ordered Y3Sc0.5Al0.5N4 in #10 was studied in DSH, where its calculated largest eigenvalue gap in the neighborhood of the Fermi level equals 1.289 eV and its calculated energy gap between occupied and unoccupied states equals 1.289 eV.
Within r2SCAN, a neutral Ti vacancy (site 1 of 2) in Zn2Ti3O8 in C2/m (26-atom cell) (remark: doubtful: the cell, or its vacuum, may be too small for this result) is found to have a calculated largest eigenvalue gap in the neighborhood of the Fermi level of 1.581 eV and a calculated energy gap between occupied and unoccupied states of 0.044 eV.
A selenium atom occupying a phosphorus lattice site (Se_P) (site 3 of 7) in Al2Ga6NP7 in #160 (1 in 21) was studied in HSE06 (remark: doubtful: the k-mesh, or the interpolation on it, may be too coarse), where its calculated largest eigenvalue gap in the neighborhood of the Fermi level equals 0.664 eV.
Within LC-ωPBE, a neutral fluorine vacancy (V_F) (5-fold site) in Rb2GeF6 in #186 (36-atom cell) (remark: doubtful) is found to have a calculated largest eigenvalue gap in the neighborhood of the Fermi level of 7.681 eV.